First-principles data

Fe2Al9 (space group P21/c) was studied in DFT-r2SCAN (remark: the magnetic order is undecided), where its largest atomic moment equals 0.44 μB, its magnetisation equals 0.06 T, its size of the spin polarisation at Fermi level equals 18 % and its lead of parallel spins over the best other order equals 4 meV per magnetic atom.